compound  symmetry  case  theory  result
BaO2Rb2  C2/m  Cl dopant on an O site (Cl(O)), 1 in 14  DFT (PBEsol)  calculated highest occupied to lowest unoccupied eigenvalue gap 0.000 eV
Cr6PdRh  Pm-3  -  AM05  mean density of states in a window of roughly ±0.4 eV centred on EF 1.307 states/eV per atom